When the (001) surface of Ba₂Rh₂In₃ intermetallic [C2/m, #12] (outermost layer a half layer of In, subsurface Rh) is calculated with r2SCAN, the mean in-plane tensile surface stress is 0.4 N/m.
We ran r2SCAN on the (10-11) surface of HfMn6Sn6 [P6/mmm] (ending in 2 Sn over 3 Mn) and found that its mean in-plane tensile surface stress is 1.2 N/m.